First-principles data

[optPBE-vdW] CaMgSb2, (100)-oriented film, approximately 9 Å in thickness, {100}-oriented with respect to the parent tetragonal axes: ionization potential = 3.89 eV
[HSE06] CaNbSn in I4/mmm: calculated band gap = 0.00 eV
[HSE06] Y3Cu2Ga7 in C2/m, Al_{Ga} defect (7-fold site), substituted fraction x = 1/21: density of states within about 0.4 eV of the Fermi level = 0.257 states/eV per atom
[PBEsol] Rb2HgGeSe4 in I-4, (100) surface, 11.6 Å film: surface energy = 0.18 J/m²
[HSE06] Hf4Zr4CN7 in Cm, neutral V_{Zr} defect (site 2 of 4), supercell size: 48 atoms: density of states within about 0.4 eV of the Fermi level = 0.215 states/eV per atom
[HSE06] KCrC4H4O10 in C2/m, neutral V_{O} defect (site 1 of 3), supercell size: 40 atoms: mean outward shift of the defect site's first shell of neighbours = -0.639 Å, largest shift of a host atom = 0.690 Å
[HSE06+D3(BJ)] GeSeTe in Pmm2, 2D sheet, 1-layer slab (remark: doubtful: it includes the strain energy of another functional's geometry): formation energy = 0.07 eV per atom
[rSCAN] Mg5RhAg in P4/mmm, neutral Ag interstitial, 28-atom cell, from the pure elements (remark: doubtful: it includes the strain energy of another functional's geometry): formation energy = -0.72 eV
[v2-sregTM] NiAgAl3 in P3m1, neutral Ag_{Ni} defect, supercell size: 45 atoms: density of states within about 0.4 eV of the Fermi level = 0.228 states/eV per atom
[r2SCAN] ThIn2PbTe4 in P2/m, Tl_{In} defect (site 1 of 2), substituted fraction x = 1/8: substitution energy = -0.44 eV
[PET-OMat-S (machine-learned potential)] Al2Mo5 in R-3m: volume = 15.6 Å³ per atom
[PBEsol] Cu9Zn2Ge in P4/mmm, neutral V_{Ge} defect, 48 atoms per supercell, pure elements as reference: formation energy = 1.22 eV
[HSE06] Hf2NiZnN in P4/nmm, (100) facet, 10.2-Å-thick slab: calculated band gap = 0.00 eV
[PBEsol] Nb2MoAl in Ama2: formation energy = -0.21 eV per atom
[CAM-B3LYP] Ge6S3Se2Te in Cm: calculated widest gap near the Fermi level = 2.950 eV, calculated gap between filled and empty levels = 2.950 eV
[HSE12] HfNb2Sn in P2_1/m, (100) facet, 8.5-Å-thick slab (remark: doubtful: it includes the strain energy of another functional's geometry): surface energy = 2.35 J/m²
[rVV10] D03 Fe3Al, Pt_{Fe} defect (next to 4 Al and 4 Fe), with 16.7% platinum: density of states within about 0.4 eV of the Fermi level = 0.753 states/eV per atom, spin polarisation near the Fermi level = -24.88 %, net spin moment of the cell = 10.57 μB, largest spin moment on one atom = 2.574 μB
[PBEsol] Ni2Au3CuSn6 in P-3m1, neutral Au_{Sn} defect (site 3 of 3), 36 atoms per supercell, pure elements as reference: formation energy = 0.91 eV
[HSE06] Mg3Y3PtCuZn in P3, neutral Y vacancy, 27-atom cell: density of states within about 0.4 eV of the Fermi level = 0.652 states/eV per atom
[PBEsol] ordered Sn0.125Ge0.875Se0.125Te0.875 in P1, neutral V_{Ge} defect (site 6 of 7), supercell size: 32 atoms: mean outward shift of the defect site's first shell of neighbours = 0.003 Å, largest shift of a host atom = 0.346 Å
[SevenNet-l3i5 (machine-learned potential)] ZnTiO3 in Cmc2_1, (010) facet, 13.7-Å-thick slab: surface energy = 0.34 J/m²
[PBEsol+DMFT] CaCu2O3 in Pmmn: largest lasting moment of a d shell in the paramagnet = 0.783 μB, largest instantaneous moment of a d shell = 0.916 μB
[HSE06] CaZn2AlSi in Imm2, (100) facet, 12.0-Å-thick slab: density of states within about 0.2 eV of the Fermi level = 0.300 states/eV per atom
[HSE06] Cs2VF4 in I4/mmm (remark: not the ground state): calculated widest gap near the Fermi level = 3.187 eV, calculated gap between filled and empty levels = 3.187 eV, largest spin moment on one atom = 2.442 μB
[r2SCAN] Mn3Pd12Sb in P4/mmm, neutral Sb_{Mn} defect (site 2 of 2), supercell size: 32 atoms: mean outward shift of the defect site's first shell of neighbours = 0.024 Å, largest shift of a host atom = 0.084 Å
[LDA] V3Mo2 in R-3m, (11-20) facet, 8.5-Å-thick slab (remark: doubtful: it includes the strain energy of another functional's geometry): surface energy = 3.07 J/m²
[HISS] Sc6PtSe2 in P-62m, neutral Se interstitial, 27-atom cell: density of states within about 0.4 eV of the Fermi level = 0.501 states/eV per atom
[LDA] ordered InP0.4As0.4Sb0.2 in Cm, neutral Sb_{In} defect (next to 3 P and 1 Sb), supercell size: 30 atoms: calculated gap between filled and empty levels = 0.165 eV
[HSE06] ordered In0.375Ga0.125Al0.5N in Cm: calculated widest gap near the Fermi level = 2.301 eV, calculated gap between filled and empty levels = 2.301 eV
[HSE06] Ti6O in C2/m, Bi_{Ti} defect, substituted fraction x = 1/24: density of states within about 0.4 eV of the Fermi level = 0.611 states/eV per atom
[r2SCAN] Hf3Si2 in P4/mbm, Nb substituting for Hf (6-fold site), 4.17% Nb: density of states within about 0.4 eV of the Fermi level = 0.604 states/eV per atom
[LDA] Nb2WS4Se2, P_{Se} defect in a sheet, substituted fraction x = 1/8: density of states within about 0.4 eV of the Fermi level = 0.557 states/eV per atom